Simulation summary

CoAl in R-3m by GGA-PBEsol -> bulk modulus 195 GPa; vs experiment: CoAl (CsCl type, Pm-3m): bulk modulus = 162 GPa
CdPb3F8 in Pm-3m by PET-OMAD-S (machine-learned potential) -> transverse speed of sound in a polycrystal 1.703 km/s, elastic Debye temperature 227.0 K